First-principles data

* 4H-SiC, iron replacing carbon (Fe_C), 4H, Fe_C(k), q = 0, relaxed to an off-site Fe_i–V_C-like geometry: PBEsol (partly with r²SCAN force constants) + T-matrix (remark: not checked against measurements; from a small supercell, whose images affect the defect strongly) lowest resonant phonon-scattering frequency (sharp or broad, from the scattering phase shifts) 3.8 THz
* bixbyite In2O3 (space group Ia-3), Be on In's site, C2-symmetric In site, charge +3, Be relaxed off the site: r²SCAN + T-matrix (remark: not checked against measurements; the defect's scattering is probably a little low; a charged defect's resonance can depend on the cell's size) lowest resonant phonon-scattering frequency (sharp or broad, from the scattering phase shifts) 2.3 THz